- monoclinic S3Se2Sn6Te in No. 8: DFT-HSE06 (remark: doubtful: the reference from which the result counts may be unsound) energy of mixing ΔE_mix (reference states: Sn2STe and Sn2SSe, both in space group Cm) 2.849 meV/atom